DFT results

Formula  Space group  Functional  Result
BaCa3Au6Cu2  R3m  MACE-MPA-0 (machine-learned potential)  polycrystalline shear modulus in the Voigt-Reuss-Hill approximation 13.56 GPa; isotropic Young's modulus in the Voigt–Reuss–Hill (VRH) scheme 37.67 GPa; elastic stiffness constant C11 73.51 GPa; elastic stiffness constant C12 51.75 GPa; elastic stiffness constant C13 42.24 GPa; elastic stiffness constant C33 90.61 GPa
Rb2Sn2AsBi  P3m1  DFT (r2SCAN)  polycrystalline shear modulus in the Voigt-Reuss-Hill approximation 14.24 GPa; isotropic Young's modulus in the Voigt–Reuss–Hill (VRH) scheme 35.65 GPa; elastic stiffness constant C11 44.72 GPa; elastic stiffness constant C12 16.67 GPa; elastic stiffness constant C13 14.18 GPa